DFT results

Al1 Rh3 Te6 (No. 148) by r2SCAN -> cell volume per atom 23.4 Å³ per atom
NdNiBi (F-43m) by r2SCAN -> cell volume per atom 23.9 Å³ per atom
PbThF6 (P-6m2) by r²SCAN+rVV10 -> cell volume per atom 14.0 Å³ per atom
Cu1 Sc1 Sn1 (No. 186) by r2SCAN -> cell volume per atom 19.1 Å³ per atom